With HSE06 hybrid DFT, we obtain for YScIn2N4 (C2/m) (-1.2% biaxial strain in the (001) plane) a theoretical E_g^dir of 3.148 eV.
With GLLB-SC, we obtain for the barium carbide Ba2C3 (Pnnm, no. 58) a theoretical E_g^dir of 2.253 eV.
With TPSS, we obtain for Ti3Ta3Al2C4 (P3m1) a ΔE_f of -0.79 eV/atom.
With r2SCAN meta-GGA, we obtain for the lead gallium niobium oxide Pb2GaNbO6 (P4/mmm, no. 123) a mean atomic volume of 12.6 Å³ per atom.
Calculations on the potassium zinc antimonide KZnSb (P63/mmc, no. 194) with DFT (PBEsol) yield a ΔE_f of -0.37 eV/atom.
With HSEsol, we obtain for Cd2SnGeAs4 (I-42m, no. 121) a density of states N(E) averaged over approximately E_F ± 0.4 eV of 0.051 states/eV per atom.
With SevenNet-l3i5 (machine-learned potential), we obtain for AgB (I4/mmm) a mean atomic volume of 14.7 Å³ per atom.
With DFT (PBEsol), we obtain for InAlPSb (R3m, no. 160) a mean atomic volume of 27.0 Å³ per atom.
Calculations on Ga4P2AsSb (I-4) with r2SCAN meta-GGA (remark: without LO-TO splitting) yield a maximum zone-center phonon frequency (no LO-TO splitting) of 361 cm-1.
Calculations on zinc-blende CdS (+1% biaxial strain parallel to (110)) with HSE06 hybrid DFT yield a theoretical energy gap of 1.82 eV. In experiments on unstrained CdS (zincblende, F-43m), the band gap is 2.4 eV (300 K, direct).
With DFT (PBEsol), we obtain for half-Heusler HfIrAs (F-43m, no. 216) a ΔE_f of -0.87 eV/atom.
Calculations on the yttrium indium sulfide Y2In2S (R-3m, no. 166) with DFT-LDA yield a density of states N(E) averaged over approximately E_F ± 0.2 eV of 0.640 states/eV per atom.